{"formula": "single Y atom on free-standing ML 1T-HfSe2 with a top-bottom Se vacancy pair at the shortest possible separation", "xc": "rev-vdW-DF2 on r2SCAN+rVV10 geometries", "remark": "the same calculation in r2SCAN+rVV10 missed its lab check; may not be converged; the empty opening is metastable", "E_TS (through-sheet penetration, free atom = 0) [eV]": -3.37, "energy relative to an adatom on the pristine sheet at the transition state for passing through [eV]": 0.98}